Task: estimate the DFT-PBEsol result for Sc4PtNi2Al (space group R-3m) (-1% biaxial strain in the (0001) plane).
Answer: electronic DOS in a window of about ±0.2 eV centered on the Fermi energy 0.697 states/eV per atom, energy relative to the unstrained structure 2.057 meV per atom and average in-plane normal stress (+ tensile, − compressive) -1.969 GPa